Simulation summary

Compound & Space group & Method & G [GPa] & Young's modulus E [GPa] \\
\hline
orthorhombic CeMgZr$_{3}$N$_{6}$ & Cmc2$_{1}$ & r2SCAN & 107 & 272 \\